Simulation summary

orthorhombic BeSeO4 (C2221) was studied in Boltzmann equation in r2SCAN+rVV10, where its share of the lattice thermal conductivity that is tunnelling between modes at 300 K by the Boltzmann equation in r2SCAN equals 3.34 %, its ratio of the best direction's lattice thermal conductivity to the worst's at 300 K by the Boltzmann equation in r2SCAN equals 1.35, its lattice thermal conductivity in its worst direction at 300 K by the Boltzmann equation in r2SCAN equals 6.05 W/(m K), its mean width of the phonons, as a share of their frequency, at 300 K by the Boltzmann equation in r2SCAN equals 1.56 % and its mean lattice thermal conductivity in r2SCAN with dispersion forces at 300 K equals 6.9 W/(m K).